Calculated properties

crystal	space group	theory	result
In2Ga3Sn2	P-1	r2SCAN	(ρλ)_max (worst transport axis) 21.3 ×10⁻¹⁶ Ω m²
Cs2Cu3HfF12	R-3m	r2SCAN+U	number of 5p electrons per cesium atom in filled states 6.0; occupied Cs 5p band center relative to the valence band maximum -5.73 eV; number of 3d electrons per copper atom in filled states 9.1; occupied Cu 3d band center relative to the valence band maximum -2.38 eV; number of 5d electrons per hafnium atom in filled states 1.5; occupied Hf 5d band center relative to the valence band maximum -3.89 eV
TiMn4Sn	F-43m	r2SCAN	Mn-projected spin moment magnitude from a calculation with spin-orbit coupling 2.82 μB
K2CuP	Cmcm	HSE06	calculated minimum direct energy gap 1.99 eV; calculated Eg^SOC 1.88 eV
Sr5LaAg6	Immm	r2SCAN	unscreened Drude plasma energy 4.02 eV; smallest principal Drude plasma energy ħω_p 3.56 eV; lowest plasmon energy 10.12 eV; localised surface plasmon Q factor (−ε1/ε2) for 633 nm light 0.25; solar-weighted absorptance of an optically thick sample 40 %; visible light transmittance of a 10 nm film 49 %
Sr2Au3Ga4Sb	P-4m2	r2SCAN	bandwidth of hyperbolic dispersion 0.00 eV; average interband ε₂ between 800 and 2500 nm 47
Sr2CuRuO6	C2/m	r2SCAN	conduction-band effective mass at 11° from the c axis 2.8 m0; electron m* (∥ b) 3.2 m0; conduction-band effective mass 11° off the bc-plane normal 7.6 m0
SrGeBi	Cmcm	r2SCAN+rVV10	number of 6p electrons per bismuth atom in filled states 3.5; centroid of the occupied Bi 6p PDOS (EF = 0) -2.52 eV
Ca8Rh3Pd2	Cmmm	r2SCAN	cell volume per atom 25.7 Å^3/atom
Mg2Pt5Sb	Pbam	r2SCAN	plasma frequency ωp 3.44 eV; root-mean-square Fermi velocity 3.99 ×10⁵ m/s; interconnect figure of merit ρλ 18.8 ×10⁻¹⁶ Ω m²; ωp,min 3.17 eV; max. plasma freq. 3.65 eV; figure of merit ρλ along the optimal transport axis 18.2 ×10⁻¹⁶ Ω m²
FrZnF4	I4/mcm	r2SCAN shifted to the HSE06 gap	ordinary refractive index at 589 nm 3.79; refractive index nc at 589 nm 4.00
CoNiGa2	Fm-3m	r2SCAN	shear modulus of elasticity 77.5 GPa; elastic modulus (E) 202 GPa; Poisson's coefficient ν 0.30; density ρ 8.94 g/cm3; K 172 GPa; universal anisotropic index 0.82